First-principles data

sapphire (Al2O3), N_O–H_i complex, q = 0, point group C1 / HSE06 at r²SCAN's lattice / H···A distance (A = nearest acceptor faced by the defect H, here O) 1.862 Å / length of the defect's N-H bond 1.020 Å
Ru in P6_3/mmc, #194, Ru-site V at the energy barrier top for 1/3[-12-10] shear on (10-10) / r²SCAN / Q_Bader(V), site nearest the fault plane 1.17 e / d_NN(V), site closest to fault plane 2.489 Å / Q_Bader(V), far from the fault 1.17 e / shortest interatomic distance to V at a site far from the fault 2.63 Å / relaxation volume at a bulk-like site far from the fault plane -0.4 Å3
interstitial O in amorphous In-Ga-Zn oxide (In:Ga:Zn = 2:3:1), charge -2, as an oxide ion, with O bonded to Ga at 1.96 Å, In at 2.14 Å, In at 2.14 Å / r²SCAN (remark: a learned potential made the glass) / highest harmonic wavenumber of the defect with the host atoms frozen 535 cm-1 / Bader partial charge on that oxygen -1.31 e
monoclinic HfO2, Cu_Hf, ground-state structure at each charge state q / HSE06 (remark: not checked against measurements) / relaxation volume ΔV_rel of the -3 charge state, Fermi energy at the valence band edge 8.6 Å3 / relaxation volume of the defect with charge -3, electron chemical potential at the CBM 8.4 Å3 / strain derivative of the defect formation energy, dE_f/dε, for biaxial tension in the (001) plane, q = -3, E_F at the VBM -234 meV/% / strain coefficient of the formation energy for uniaxial stress along [100], tension positive, charge state q = -3, E_F = VBM -156 meV/%
amorphous indium-zinc oxide (1:1 In:Zn), In atom (neighbours O at 2.08, 2.10, 2.14, 2.27 and 2.32 Å; nearest metal In at 3.23 Å; 3.03 Å from the defect) at interstitial H (charge 0; as H on metal; nearest metals Zn at 1.7 Å, In at 2.1 Å, Zn at 2.4 Å, Zn at 2.9 Å and In at 3.0 Å) / HSE06 on r²SCAN geometries (remark: a learned potential made the glass; the structure isn't a minimum in HSE06; this form is never the stable one in HSE06) / atomic s spin population ρ_s in the PAW sphere -0.002 electrons / on-site p spin magnetisation within the PAW radius -0.002 electrons / d component of the site-projected spin magnetisation (PAW sphere) 0.000 electrons
β-Si3N4(0001) with 6.0 NH2 and 6.0 NH per nm², etch step (*N)2SiF2 + H2O(g) → (*N)SiF2(OH) + *NH (H2O breaking the Si-N back bond; once the site has reacted with 1 HF; the site also has a dative bond to *NH2), 1.50 nm² cell / rev-vdW-DF2//r²SCAN+rVV10 (remark: not checked against measurements; other bonds change too) / E_rxn at the lowest-energy site found, separated reactants → product -1.16 eV
Mo in Im-3m, #229, under [111] uniaxial tensile stress / r²SCAN / bond length d of the most stretched Mo–Mo pair at a tensile strain of 12.5% 3.070 Å / bond length d of the most stretched Mo–Mo pair at a tensile strain of 15% 3.139 Å / bond length d of the most stretched Mo–Mo pair at a tensile strain of 17.5% 3.207 Å / bond length d of the most stretched Mo–Mo pair at a tensile strain of 20% 3.275 Å
amorphous indium gallium zinc oxide with an atomic ratio of In:Ga:Zn = 3:1:2, In atom (bonded to 6 O; 3.63 Å from the defect) at interstitial H (charge -1; as H on metal; nearest metals Ga at 1.7 Å, In at 1.9 Å, Zn at 2.2 Å, Ga at 3.0 Å and In at 3.4 Å) / r²SCAN (remark: such values missed their lab check, which had only other elements; a learned potential made the glass; the structure isn't a minimum in HSE06; usually not the lowest form at this charge) / ¹¹⁵In C_Q 163 MHz / electric field gradient asymmetry parameter 0.56
CH2C(C)CH2 adsorbed on Al-terminated Al3Ta(110) / r²SCAN+rVV10//rev-vdW-DF2 (remark: the same calculation in rev-vdW-DF2 missed its lab check) / reaction energy of formation from gaseous CH4 and gaseous H2 5.12 eV
aqueous conversion of [MoCl(OH)4(H2O)]⁻ (distorted octahedral, triplet) to [MoOCl(OH)2(H2O)]⁻ (trigonal bipyramidal, singlet), reaction balanced with liquid water / ωB97M-V/SMD//B3LYP-D4 with no outer waters (remark: not checked against measurements) / standard Gibbs energy difference (products − reactants) at 25 °C 12.5 kJ mol⁻¹
Ge dangling bond (backed by three Ge) with added H near the interface of GeO2 on Ge(001) (model 2), at a depth of 0.0 Å in the Ge from interface 2 / r²SCAN (remark: one site in one model; a lower structure may be missing; not checked against measurements) / energy of passivation with H2 molecules as the source or sink of atoms (E_F midway between the Ge VBM and CBM, negative if exothermic) -0.40 eV
isolated system of two neutral tin atoms, lowest state found, classical two-body scattering using the repulsive portion of V(R), COM collision energy / scalar-relativistic PBE0 (remark: not checked against measurements) / σ_MT(E = 100 eV) 5.43 Å² / σ_MT(E = 300 eV) 3.59 Å² / σ_MT(E = 1000 eV) 2.05 Å² / σ_MT(E = 3000 eV) 1.11 Å²
hydrogen transfer from adsorbed Ta(NH2) to the N-terminated ε-TaN(10-11) surface to form adsorbed Ta(NH) / RPBE//rev-vdW-DF2 (remark: this method puts whole depositions too far uphill) / reaction energy E_rxn, non-interacting separate adsorbates -0.86 eV
amorphous indium gallium zinc oxide with an atomic ratio of In:Ga:Zn = 1:2:1, O atom (bonded to 1 In and 2 Ga; 2.74 Å from the defect) at an O vacancy holding one H (charge -1; as H on metal; the missing O was bonded to 3 Ga; nearest metals In at 1.6 Å, Zn at 1.7 Å, In at 2.6 Å, Ga at 2.7 Å and Zn at 3.9 Å) / LAK on r²SCAN geometries (remark: such values missed their lab check; a learned potential made the glass; metals trap two of the electrons, and in HSE06 such forms are almost never as stable as charge +1) / ¹⁷O NMR quadrupolar coupling parameter C_Q 4.84 MHz
removal of one neutral hydrogen atom from H3PO3⁺ in vacuum to leave PO(OH)2⁺, parent molecule: phosphonic acid / ωB97M-V//ωB97X-D3(BJ) (remark: not checked against measurements) / fragmentation energy at 0 K 1.32 eV
pristine p(2×2)-reconstructed Si(100) with buckled dimers, Cl atom (bonded to Ta; Cl-Ta 2.25 Å; one of 2 alike) of intact adsorbed TaCl5, adsorbed at a surface density of 0.85 × 10¹⁴ per cm² / PBEsol ΔSCF on r²SCAN+rVV10 geometries (remark: its lab check passed, but had no case like this; partly dissociated, with a bond stretched by over 18%; at best metastable, as a reacted form is lower; less sure, as electrons probably drifted into a level that the hole pulls down) / Cl 2p3/2 core ionization energy (relative to the vacuum level of the surface with no adsorbate, calibrated using one experimental peak) 204.56 eV
*HCO → *CH + *O on the Co/Si-terminated CoSi2(110) facet / harmonic transition-state theory on rev-vdW-DF2 (remark: this method missed its lab check on barriers) / log10 of the rate constant of the forward reaction in s⁻¹ at 200 °C 8.7 / log10 of the rate constant of the forward reaction in s⁻¹ at 300 °C 9.4 / log10 of the rate constant of the forward reaction in s⁻¹ at 400 °C 9.9 / base-10 logarithm of the per-site reverse rate constant in s⁻¹ at 300 °C and unit coverages -3.8
a-SiO2 (4.1 OH/nm²), band of the O-H stretch of hydrogen-bonded OH bonded to Si (the lower in wavenumber of 2 such; one mode per cell) at the reacting site before the step O-H* + O-SiH3* → (O)2SiH2* + H2 (earlier: SiH3(NiPr2) binds at O-H and loses NiPr2 as HNiPr2), 1.5 nm² surface cell / PBEsol (remark: not checked against measurements; one small patch, and a learned potential made the glass; rough, from few k-points) / in-plane IR intensity per cell (x + y) 2300 km/mol
CoSi in P213, free-standing 1.1 nm thick (100) film, 20 atomic layers, both faces Co/Si-terminated and cut 0.87 Å above the next Co/Si layer, 300 K, current along the less conductive in-plane <100> axis / RPBE on rescaled r²SCAN geometries (remark: not checked against measurements; functionals differ widely on its moments) / ballistic conductance per unit width 3.99 G₀/nm / area-normalized ballistic conductance 0.278 ×10¹⁵ S/m² / specific ballistic conductance (G/A) divided by its bulk value 3.68 / bulk-normalized conductivity (CRTA, same τ as bulk) 3.32 / G↑/(G↑ + G↓) in the ballistic limit (↑ = majority spin) 62 %
the reaction Al(Me-amd)(C2H5)2* → Al(C2H5)2* + Me-amd* on Al/Ir-terminated IrAl(110), Me-amd: N,N'-dimethylacetamidinate / RPBE//rev-vdW-DF2 (remark: this method puts whole depositions too far uphill) / reaction energy E_rxn, non-interacting separate adsorbates -0.29 eV
Si(SiH3)F2-SiH3 + HF2⁻ + NH4⁺ (aqueous Si–Si cleavage, Si cluster model), explicit solvation by 3 extra waters, 1 molar etchant in preassociated form, associative channel / ωB97M-V/C-PCM//B3LYP-D4 (remark: this method missed its lab check; no saddle was found, so a constrained structure stands in for it) / ΔG_TS2 (Si-Si breaking, T = 25 °C, relative to the free reactants) 70.4 kJ mol⁻¹ / G(TS3) − ΣG(isolated reactants) for Si–F bond making with H transfer at 25 °C 69.3 kJ mol⁻¹
borophosphosilicate glass with three B and two P to 14 Si (modelled as Si28B6P4O75), reaction P=O + NH3 → P(NH2)-OH of one molecule with one P=O bond, at one 1.45 Å bond picked for a low transition state, with the attacked P bonded to O at 1.45, O at 1.56, O at 1.57 and O at 1.58 Å, and the double bond's O to P at 1.45 Å, the 2nd of 2 such / PBE0-D3(BJ) on r²SCAN+rVV10 geometries (remark: barely checked against measurements; the glass is a bond-switching model; probably about 0.2 eV too low, to judge by coupled cluster on molecules) / transition-state energy relative to the gas-phase molecule and pristine glass 1.00 eV / E_a (from the molecule's lowest state next to the bond) 1.41 eV
Nb,N-codoped monoclinic ZrO2 (P21/c) with Nb on 3.12% of cation sites and N on 1.56% of anion sites, no applied stress, one SQS realization with cell contents Zr31NbO63N / HSE06 on r²SCAN+rVV10 geometries (remark: not checked against measurements) / ΔE relative to the polar Pca2_1 phase -65.0 meV per formula unit
single Cu adatom at a B step (with a triangular microfacet) of fcc Co(111) / RPBE / first-neighbour Co distance at the step foot 2.46 Å / net Bader charge at the bottom of the step -0.04 e / absolute value of the Hirshfeld magnetic moment at the step's foot 0.06 Bohr magnetons
baddeleyite (ZrO2), H_i–O_i complex, charge 0, spin 1/2, about C1 symmetry, nucleus: Zr with 8 O at 2.06 to 2.31 Å, 2.2 Å from the atom with the most spin / PBEsol on HSE06 geometries (remark: this charge is never the stable one; the isotropic part is numerically unsure by about 3 MHz; the isotropic part lacks core polarization) / isotropic ⁹¹Zr HFCC 11.3 MHz
amorphous InGaZnO4, O atom (of a hydroxyl; neighbours Zn at 2.03 Å (which has 4 O), In at 2.19 Å (5 O), Zn at 2.42 Å (5 O); H at 0.977 Å; 0.98 Å from the defect) at interstitial H (charge +1; as a hydroxyl; nearest metals Ga at 2.3 Å, Zn at 2.5 Å, Zn at 2.5 Å, In at 2.6 Å and Zn at 2.7 Å) / r²SCAN with a full core hole (remark: such values missed their lab check; a learned potential made the glass) / O K-edge XANES onset shift (same atom, with defect minus without) 2.24 eV / shift in the center of gravity of the O K-edge absorption relative to the same atom without the defect 0.76 eV
amorphous Si2N2O with 1.7 NH2, 3.4 OH and 3.4 NH per nm², reaction O-H* + Ge2H6 → O-GeH2(GeH3)* + H2, 1.18 nm² cell / r²SCAN+rVV10 (remark: one patch of a glass that a learned potential made; the slab has a lower form) / q_Bader of the reacting O atom at the transition state -1.57 e / q_Bader of the reacting Ge atom at the transition state 1.12 e
gas-phase NH3 activation by Ru(dmbd)(CO)2 to form the oxidative addition product RuH(dmbd)(NH2)(CO)2, dmbd: 2,3-dimethylbutadiene / transition-state theory with Eckart tunneling on ωB97M-V//ωB97X-D3(BJ) (remark: this method missed its lab check on rates; may be far slower at low pressure) / log10 of the high-pressure-limit rate constant (cm³ molecule⁻¹ s⁻¹) at 100 °C -25.4 / log10 of the high-pressure-limit rate constant (cm³ molecule⁻¹ s⁻¹) at 200 °C -23.0 / log10 of the high-pressure-limit rate constant (cm³ molecule⁻¹ s⁻¹) at 300 °C -21.4 / log10 of the high-pressure-limit rate constant (cm³ molecule⁻¹ s⁻¹) at 400 °C -20.2
the gas-phase reaction RuCp(dmpd) + H2 → RuCpH + Hdmpd, dmpd: 2,4-dimethylpentadienyl / transition-state theory on PBE0-D3(BJ) (remark: not checked against measurements; the saddle lies below the separated products; oxidative addition wasn't searched) / log10(k′/s⁻¹), with k′ the pseudo-first-order rate constant at 100 Pa co-reactant and 200 °C -18.2 / log10(k′/s⁻¹), with k′ the pseudo-first-order rate constant at 100 Pa co-reactant and 300 °C -13.0 / log10(k′/s⁻¹), with k′ the pseudo-first-order rate constant at 100 Pa co-reactant and 400 °C -9.4
reaction in which aqueous acid, as H3O⁺, hydrolyzes the Ge–N bond of a Ge(OH)3-NH2 cluster mimicking an oxidized germanium nitride surface, microsolvated by 3 extra waters, 1 mol/L etchant, associative route / ωB97M-V/SMD//B3LYP-D4 (remark: this method missed its lab check) / product complex (PC) electronic energy relative to infinitely separated reactants -123.8 kJ mol⁻¹
cubic BN, Na_B, -2 charge state, excluding phonon scattering by free carriers / PBEsol (partly with r²SCAN force constants) + T-matrix and Boltzmann transport (remark: the same calculation in r2SCAN missed its lab check on dopants that give free carriers; the defect's scattering is probably a little low) / phonon thermal conductivity at 300 K and a defect density of 1 × 10¹⁷ cm⁻³ 865 W m⁻¹ K⁻¹ / κ_lat(300 K) at a defect concentration of 1×10¹⁸ cm⁻³ 835 W m⁻¹ K⁻¹ / κ_L at 300 K with 1 × 10¹⁹ defects/cm³ 682 W m⁻¹ K⁻¹ / lattice thermal conductivity κ_L (300 K, 1e20 defects/cm³) 356 W m⁻¹ K⁻¹ / κ_lat(300 K) at a defect concentration of 1×10²¹ cm⁻³ 123 W m⁻¹ K⁻¹
gaseous AuI2, name: gold diiodide / ωB97M-V//ωB97X-D3(BJ) / anion relaxation energy (E_relaxed − E_neutral geometry) -0.11 eV